First-principles data

(0 1 0)-oriented monoclinic BaPd₂SnSb surface (#11), 4.7 Å thin film by PBEsol => N(E) within ~0.2 eV of E_F 0.762 states/eV per atom
tetragonal CoTe (#129), nanosheet, 4-layer-thick film by LDA => N(E) within ~0.2 eV of E_F 0.974 states/eV per atom
NbRhAl2 (P4/mmm) by r²SCAN+D3(BJ)-ATM => N(E) within ~0.2 eV of E_F 0.354 states/eV per atom, average v_F 5.232 10⁵ m/s
HfTaAg (P4/nmm) by OFR2 => N(E) within ~0.2 eV of E_F 0.842 states/eV per atom
(1 1 0)-oriented tetragonal Sc₃BiTe₂ surface (#139), 5.8 Å thin film by TM => N(E) within ~0.2 eV of E_F 0.794 states/eV per atom
Ni2AuZn, (100) film, about 8 Å thick (on the ordered crystal's own axes), with Cu for the outermost Au by r2SCAN (remark: doubtful: the cells may be in different spin or electronic states, so their differences needn't come from the stated change) => N(E) within ~0.2 eV of E_F 0.744 states/eV per atom
(1 0 0)-oriented tetragonal W₂CoPt surface (#139), 5.6 Å thin film by r²SCAN+rVV10 (remark: doubtful) => N(E) within ~0.2 eV of E_F 1.041 states/eV per atom
(1 0 1)-oriented tetragonal Ga₂Sn₂Bi surface (#139), 3.8 Å thin film by r2SCAN => N(E) within ~0.2 eV of E_F 0.569 states/eV per atom
Y5SbBi4 (Immm), (100) surface, 8.8 Å film by HSE06 => N(E) within ~0.2 eV of E_F 0.079 states/eV per atom
(0 0 1)-oriented B20 NiSi surface, 11.2 Å thin film by LDA => N(E) within ~0.2 eV of E_F 0.342 states/eV per atom
(1 0 0)-oriented tetragonal HfTa₂N surface (#129), 6.5 Å thin film by r2SCAN => N(E) within ~0.2 eV of E_F 0.746 states/eV per atom
Ru₃Ga₂Al, thin (010)-oriented layer, approx. thickness: 13 Å, orientation: {110} (parent cubic basis), substitution: Si for outermost Ga by vdW-DF3-opt1 => N(E) within ~0.2 eV of E_F 0.773 states/eV per atom
Ir8Rh, (100) film, about 8 Å thick ({110} on the underlying cubic axes), with Ni for the outermost Ir by PBEsol => N(E) within ~0.2 eV of E_F 1.494 states/eV per atom, DOS spin polarization near E_F -5.72 %, largest on-site spin moment 0.438 Bohr magnetons
Mn2FeAl3 (P4/mmm), (101) surface, 8.1 Å film by r2SCAN (remark: doubtful) => N(E) within ~0.2 eV of E_F 0.614 states/eV per atom, DOS spin polarization near E_F -24.96 %, largest on-site spin moment 3.876 Bohr magnetons
(10-10)-oriented hexagonal Mg₃La₃Au₂In surface (#189), 6.5 Å thin film by PBEsol => N(E) within ~0.2 eV of E_F 1.073 states/eV per atom
(0 0 1)-oriented monoclinic Pt₂GaSi surface (#11), 12.5 Å thin film by r2SCAN => N(E) within ~0.2 eV of E_F 0.300 states/eV per atom